[Ag(NH3)3]⁺ cation in water, distorted T-shaped, singlet by B3LYP-D4/C-PCM with no outer waters -> shortest bond length from Ag to ammonia 2.217 Å, longest bond length from Ag to ammonia 2.493 Å